Calculated properties

| Formula | System | Functional | Remark | Result |
|---|---|---|---|---|
| O-covered W(110) (0.50 ML, threefold sites, 2×1) | O atom (in OH; bonded to H, and to 3 W of the surface) of the adsorbed product of the step H2O → OH* + H* (H2O dissociates at a bond to H), surface coverage 0.88 nm⁻² | r2SCAN ΔSCF on r2SCAN+rVV10 geometries | its lab check passed, but had no case like this; the product may have lower forms | O 1s binding energy (referenced to the Fermi level, calibrated to one measured line) 532.44 eV |
| Si,Ce-codoped polar orthorhombic HfO2 (Pca2₁) with 3.12% Si and 3.12% Ce on the cation sites | no applied stress, random alloy modelled by one Hf30SiCeO64 SQS, single-domain, axis convention: 1 the longest axis, 3 parallel to P on the fluorite-referenced branch | DFT-LDA | not checked against measurements | second-order elastic constant C44 89 GPa; second-order elastic constant C55 88 GPa; second-order elastic constant C66 129 GPa |